DFT results

SrS (Pm-3m) by r2SCAN meta-GGA => ∂E<sub>g</sub>/∂p -37.6 meV/GPa, theoretical volume deformation potential of the band gap a<sub>V</sub> 2.12 eV, theoretical rate of change of the minimum vertical gap with the natural logarithm of volume 0.23 eV, bulk modulus B 56.4 GPa; vs lab value: SrS (Fm-3m): bulk modulus = 58 GPa
C5H8O5 (C2) by r2SCAN+rVV10 => stiffness coefficient c<sub>46</sub> 0.5 GPa
tetragonal B<sub>2</sub>CCo<sub>2</sub>Sc (I4/mmm) by r2SCAN meta-GGA => number of 2p electrons per carbon atom in filled states 3.5, E<sub>F</sub>-referenced center of mass of the occupied C 2p partial DOS -4.77 eV
InMnBa2Se5 (Cmc2_1) by r2SCAN+rVV10 => stiffness coefficient c<sub>11</sub> 68.7 GPa, stiffness coefficient c<sub>12</sub> 35.3 GPa, stiffness coefficient c<sub>13</sub> 30.8 GPa, stiffness coefficient c<sub>22</sub> 44.2 GPa, stiffness coefficient c<sub>23</sub> 35.8 GPa, stiffness coefficient c<sub>33</sub> 51.9 GPa
Ni3Zn4 (R-3m) by r2SCAN meta-GGA => resistivity × MFP, worst axis 9.90 ×10⁻¹⁶ Ω m²
rhombohedral Al<sub>4</sub>Co<sub>2</sub>NiPd (R-3m) by r2SCAN meta-GGA => DOS at E<sub>F</sub> 0.21 per eV per atom
monoclinic F<sub>4</sub>LiNi (C2/m) by r2SCAN+U => closest Ni–F contact distance 1.78 Å, closest Li–F contact distance 1.97 Å
monoclinic FePt<sub>8</sub>Zn<sub>2</sub> (C2/m) by r2SCAN meta-GGA => theoretical energy gap 0.00 eV